First-principles data

| compound | space group | functional | minimum center-to-center spacing of two waveguides at a wavelength of 450 nm [nm] |
|---|---|---|---|
| Bi3InTa4O16 | P1 | MPB, on r²SCAN with the gap of HSE06 | 572 |
| SrNb6O16 | Amm2 | MPB, on r²SCAN with the gap of HSE06 | 504 |
| SrLaGaO4 | Cmcm | MPB, on r²SCAN with the gap of HSE06 | 795 |
| Sr5Ta4O15 | P-3m1 | MPB, on r²SCAN with the gap of HSE06 | 751 |